1. alpha-stannous oxide (P4/nmm), free-standing 2D crystal, 5-layer stack: optB88-vdW ionization potential (IP) 4.2 eV; vs measured: SnO (P4/nmm): ionisation energy = 4.65 eV (film, p-type, measured in air, photoelectron spectroscopy in air)
2. ordered Cd0.5Hg0.5Te(11-20) surface (P3m1), d_slab = 9.2 Å: HSE06 ionization potential (IP) 5.7 eV
3. ordered Si2.5Ge1.5C(1 0 0) surface (I-4m2), d_slab = 3.6 Å: PBE ionization potential (IP) 4.4 eV
4. ordered ZnS0.25Se0.5Te0.25(11-20) surface (P3m1), d_slab = 6.0 Å: PBEsol ionization potential (IP) 5.7 eV
5. 2H-copper indium oxide(11-20) surface (P63/mmc), d_slab = 8.3 Å: PBE+D4 ionization potential (IP) 4.5 eV
6. KInS2 (potassium indium sulfide) (R-3m), (11-20) slab, d_slab = 3.9 Å: PBEsol ionization potential (IP) 5.4 eV
7. CuPt-ordered In0.5Ga0.5As(11-20) surface (R3m), d_slab = 6.2 Å: r2SCAN ionization potential (IP) 5.2 eV
8. low cristobalite (silicon dioxide), (0 0 1) slab, d_slab = 5.3 Å: PBE ionization potential (IP) 7.5 eV; vs measured: SiO2 (amorphous): ionisation energy = 9.4 eV
9. Sb1 Sc1 Te3, free-standing 2D crystal: LDA ionization potential (IP) 5.4 eV
10. Pd1 S1 Se1(0 1 0) surface (Pca21), d_slab = 17.6 Å: r2SCAN ionization potential (IP) 4.8 eV
11. tungsten disulphide, free-standing 2D crystal: RPBE ionization potential (IP) 5.6 eV
12. ordered W0.5Mo0.5Se2 (C2/m), free-standing 2D crystal, 3-layer stack: optB88-vdW ionization potential (IP) 5.2 eV
13. tetragonal barium tin tetrafluoride, free-standing 2D crystal, 2-layer stack: HSE06@PBE ionization potential (IP) 6.3 eV
14. 2H-carborundum(10-10) surface, H-capped slab of thickness 13.3 Å: PBEsol ionization potential (IP) 4.9 eV
15. S1 Sb6 Se4 Te4, free-standing 2D crystal: PBEsol (remark: doubtful) ionization potential (IP) 5.3 eV
16. BN (F-43m), (110) surface, 7.7 Å film: PBE ionization potential (IP) 6.6 eV
17. Ge3Sb6SeS2Te9, sheet: HSE06 (remark: doubtful) ionization potential (IP) 5.1 eV
18. C2 Hf1 Si1(11-20) surface (P3m1), d_slab = 10.1 Å: PBEsol ionization potential (IP) 3.8 eV
19. ordered LaNI0.5Br0.5, free-standing 2D crystal: optB86b-vdW (remark: doubtful) ionization potential (IP) 5.3 eV
20. Cl1 Li4 N1(11-20) surface (R-3m), d_slab = 3.6 Å: HSE06@PBE ionization potential (IP) 3.6 eV
21. Pt1 S4 Se2 Sn2, free-standing 2D crystal: PBE ionization potential (IP) 6.3 eV
22. Cd2ZnS2Se (Cm), (010) surface, 8.0 Å film: revPBE ionization potential (IP) 5.8 eV
23. BeSnP2 (I-42d), (110) surface, 7.6 Å film: BLYP ionization potential (IP) 5.0 eV
24. ordered YGa0.5Al0.5N2(0 1 0) surface (Cm), d_slab = 7.0 Å: r2SCAN ionization potential (IP) 3.7 eV